* (100) facet of HfF4, ligand transfer F* + Ti(NMe2)4 → NMe2* + TiF(NMe2)3, which hands NMe2 to a top Hf atom (originally bonded to 6 F), 1.52 nm² cell: r2SCAN+rVV10 (remark: this method missed its lab check on barriers; a higher saddle may lie on the way; a lower path may exist; a more strongly bound state lies off this path) overall activation energy with desorption included, taken as the largest climb from any state to a later one 1.50 eV
* monoclinic HfO2 (P21/c), C on O's site next to Ca on Hf's site, charge -1, spin 1/2, on the O site with 3 Hf at a mean 2.08 Å, about C1 symmetry, nucleus: Ca with 6 O at 2.20 to 2.41 Å, part of the defect, 2.93 Å from the atom with the most spin: r2SCAN on HSE06 geometries (remark: the isotropic part lacks core polarization) isotropic ⁴³Ca hyperfine coupling a 1.02 MHz, anisotropic ⁴³Ca hyperfine constant b (A∥ = a + 2b) -0.06 MHz
* zinc-blende Si0.5Ge0.5 (F-43m), vacancy-P pair (v_Si–P_Ge), an ordered alloy, net spin 0 μB at charge +1 and 1 μB at charge 0: DD-r2SCAN (remark: the carrier changes its orbital on the way; from an extrapolated curve; such barriers missed their lab check, and real ones can be far lower) classical electron capture barrier at charge +1 from the configuration coordinate diagram 2.47 eV
* the reaction Mo(CH2CHCH2)Cp(CO)2(g) + 7 N2H4(g) → Mo(s) + CH3CHCH2(g) + 5 HCN(g) + 2 CO(g) + 9 NH3(g): ωB97M-V with measured sublimation enthalpies (remark: this method missed its lab check) heat of reaction at 298 K (ΔH) -4.76 eV
* 3C-SiC (F-43m), vacancy-N pair (v_Si–N_C), 3C polytype, charge -1, spin 1, about C3v symmetry, nucleus: Si with 4 C at 1.82 to 1.91 Å, 1.82 Å from the atom with the most spin, mean of 3 alike: PBEsol on HSE06 geometries Voronoi spin population of the atom 0.008 electrons
* Ta (Im-3m), Re_Ta at a ⟨100⟩-type edge dislocation, Burgers vector ⟨100⟩, line along ⟨011⟩, glide plane (011), one defect per 9.3 Å of line: r2SCAN on PBEsol geometries (remark: this method missed its lab check) binding energy to the dislocation (positive = attractive) 0.34 eV
* monoclinic ZrO2 (P2_1/c), O-O pair (O_i–O_i), charge +1, at a 3-fold site of O, C1 symmetry, atom: the defect's O with the shorter distance to its nearest O, with 1 O and 3 Zr as neighbours: r2SCAN Einstein frequency along the stiffest axis (all other atoms fixed) 673 cm⁻¹, ν̃_E (intermediate-stiffness axis, all other atoms fixed) 450 cm⁻¹, Einstein wavenumber along the softest principal axis (all other atoms fixed) 292 cm⁻¹
* reduced-density amorphous SiO2, reaction Si-O + H2 → Si-H + H-O of one molecule with one Si-O bond, at one 1.63 Å bond picked for a low transition state, with the attacked Si bonded to 4 O, and the leaving O to 2 Si at an angle of 125° to the bond, at the transition state: r2SCAN+rVV10 (remark: the glass is a bond-switching model) imaginary frequency (rest of the glass fixed) 1133 cm⁻¹, Si(attacked)–O(leaving) distance 1.86 angstrom, separation between the Si under attack and the incoming molecule's attacking H 1.65 angstrom, distance between the attacking H of the molecule and the transferred H 1.10 angstrom, distance between the leaving-group oxygen and the transferring hydrogen 1.16 angstrom
* amorphous InGaZnO4 with a surface OH density of 6.9 nm⁻², band of the antisymmetric Si-O stretch of O bonded to Ga and Si (one mode per cell) at the reacting site after the step O-H* + O-Si(SiCl3)Cl2* → (O)2Si(SiCl3)Cl* + HCl (earlier: Si2Cl6 binds at O-H and loses Cl as HCl; SiCl3 = trichlorosilyl), 1.2 nm² cell: PBEsol (remark: not checked against measurements; one small patch, and a learned potential made the glass; another conformer than in r2SCAN+rVV10; a dipole slope is far from the other methods'; the product may have lower forms; rough, from few k-points) IR intensity per cell summed over both in-plane directions 350 km/mol
* single interstitial La atom in a-Ta4N5, relaxed from the largest voids, mean over sites: PBEsol on r2SCAN geometries (remark: the same calculation in r2SCAN missed its lab check; a learned potential made the glass; other atoms move most in some hops; an estimate, as the glass settled further at some sites; single hops understate the barrier to diffusion) E_sol at the saddle point of the easiest hop, referenced to bulk La 0.82 eV
* near-interface N vacancy in Si2N2O/Si(001), 4.3 Å into the amorphous Si2N2O from interface 1, at a site bonded to 3 Si: HISS (remark: one site in one model; the same calculation in HSE06 missed its lab check) E(+1/0) − EV, with EV of Si 0.52 eV, E(0/-1) − EV, with EV of Si 1.35 eV
* amorphous In-Ga-Zn-O (In:Ga:Zn = 2:3:1), Ga atom (bonded to 4 O at 1.81 to 1.90 Å), defect-free, quenched sample 8: LAK on r2SCAN geometries (remark: such values missed their lab check; a learned potential made the glass) C_Q(⁷¹Ga) -20.2 MHz
* amorphous In-Ga-Zn-O (In:Ga:Zn = 1:1:2), O atom (bonded to 2 In and 2 Zn; 3.31 Å from the defect) at interstitial H (charge -1; as a hydroxyl; nearest metals Zn at 2.5 Å, Zn at 2.5 Å, Zn at 2.7 Å, Ga at 2.8 Å and In at 3.1 Å): r2SCAN (remark: not checked against measurements; a learned potential made the glass; it may ionize in a larger cell; metals trap two of the electrons, and in HSE06 such forms are almost never as stable as charge +1; includes a lasting rearrangement of the glass; without the cell's charged background, about 0.2 eV higher per unit of positive charge; with the core hole its sign may differ) O 1s binding energy shift without final-state effects, relative to the O average in the defect-free film 0.00 eV, O 1s binding energy shift without final-state effects, relative to the same atom in the absence of the defect -0.03 eV
* amorphous Ga-Zn-O with Ga:Zn = 5:1, O atom (neighbours Ga at 1.83 Å (which has 4 O), Ga at 1.89 Å (5 O), Ga at 1.98 Å (5 O)), defect-free, quenched sample 1, rearranged to a lower form, 1 eV broadening, energy scale calibrated to ZnO's measured peak: r2SCAN with half a core hole (remark: not checked against measurements; a learned potential made the glass) oxygen K-edge photoabsorption cross section at peak 1 of 2 1.19 Mb, absolute height of the 2nd of 2 peaks in the oxygen K-edge absorption spectrum 1.05 Mb
* amorphous In-Zn-O with In:Zn = 1:2, O atom (bonded to 2 In and 2 Zn; 3.37 Å from the defect) at interstitial H (charge +1; as a hydroxyl; nearest metals Zn at 2.4 Å, Zn at 2.5 Å, Zn at 2.6 Å, Zn at 2.7 Å and In at 2.7 Å): HSE06 on r2SCAN geometries (remark: such values missed their lab check; a learned potential made the glass; the sign means little, as η is near 1) C_Q(¹⁷O) 1.86 MHz
* P/Zr(0001) (single adatom): PBEsol (remark: not checked against measurements) adsorption energy referenced to the isolated gas-phase atom (negative if bound) -6.098 eV
* amorphous InGaZnO4 capped with amorphous SiO2, In atom (bonded to 5 O at 2.00 to 2.47 Å and 1 S at 2.60 Å; bonded to the added S; 0.3 Å into the amorphous SiO2 from the interface) at an O vacancy with added S (charge 0; 0.7 Å into the amorphous InGaZnO4 from the interface) in a stack: HSE06 ΔSCF (remark: atoms' shifts narrowly missed their lab check; one small model of the interface; includes this model's interface dipole) In 3d binding energy shift relative to the average inside the defect-free amorphous InGaZnO4 0.01 eV
* Co (Fm-3m), vacancy-trapped sulfur, ferromagnetic, vacancies in equilibrium, under 1 bar of S2, if no compound forms: r2SCAN on rescaled RPBE geometries (remark: not checked against measurements; it has a very soft mode at the vacancy, so its vibrations are rough; this functional tends to overestimate metals' moments) log₁₀ solubility of S (S/host atomic ratio) at 100 °C -10.6, log₁₀ solubility of S (S/host atomic ratio) at 400 °C -7.0, log₁₀ solubility of S (S/host atomic ratio) at 800 °C -5.3
* gaseous HfFCl2, name: dichlorofluorohafnium: G0W0@ωB97X-D3(BJ)//ωB97X-D3(BJ) (remark: not checked against measurements) electron binding energy of occupied level 7, numbered downward from the highest with degenerate levels taken together 16.1 eV, electron binding energy of occupied level 8, numbered downward from the highest with degenerate levels taken together 24.9 eV, electron binding energy of occupied level 9, numbered downward from the highest with degenerate levels taken together 35.8 eV
* first intermediate in the aqueous cleavage of the Si-N bond of Si(NHSiH3)2(NH2)-NH2 (a cluster model of silicon nitride) by HO2⁻ (keeping its O-O bond), 3 further explicit waters, etchant at 1 mol/L, associative path; at this point: adduct: B3LYP-D4/C-PCM internuclear distance of the scissile Si–N bond to the leaving group 1.768 angstrom, new Si–O bond length 1.970 angstrom, entering group–reaction centre–leaving group bond angle 87 °
* Sc_Ni substitutional defect 4.4 Å beneath the Ni-terminated (100) surface of δ-Ni2Si, axes b < a < c: RPBE on rescaled rev-vdW-DF2 geometries (remark: the same calculation in rev-vdW-DF2 missed its lab check on pure metals; the clean slab may be magnetic) Sc_Ni defect formation energy (μ_Sc from solid Sc, μ_Ni from ferromagnetic bulk Ni) 0.23 eV
* Si-Si bond cleavage in Si(SiH3)2(OH)-SiH3 (a cluster model of silicon) by OH⁻ in aqueous solution, no further explicit waters, etchant at 1 mol/L, associative path: r2SCAN-D4/SMD//B3LYP-D4 (remark: this method missed its lab check; the change with temperature is unreliable; with so few waters the barrier may be far off) log10(k_Eyring/s⁻¹) per bond at 80 °C with 1 mol/L etchant 3.0
* bare RuAl(110), ordered monolayer of the phosphonic acid C11H25O4P (R-PO(OH)2 → RPO3H* + ½ H2, R = 11-hydroxyundecyl), 3.19 molecules per nm², 2 per cell: optB88-vdW on rev-vdW-DF2 geometries (remark: this kind of calculation missed its lab check; r2SCAN+rVV10's magnetism here may be an artefact; such changes were mostly too negative; noisy by about 0.05 eV) work function difference (coated minus uncoated) -0.65 eV
* amorphous In-Ga-Zn-O (In:Ga:Zn = 1:4:1), Ga atom (bonded to 5 O; 2.27 Å from the defect) at interstitial H (charge -1; as a hydroxyl; nearest metals Ga at 2.3 Å, Ga at 2.4 Å, Ga at 2.6 Å, Ga at 2.7 Å and Ga at 2.8 Å): LAK on r2SCAN geometries (remark: such values missed their lab check; a learned potential made the glass; metals trap two of the electrons, and in HSE06 such forms are almost never as stable as charge +1; includes a lasting rearrangement of the glass) C_Q(⁷¹Ga) -17.8 MHz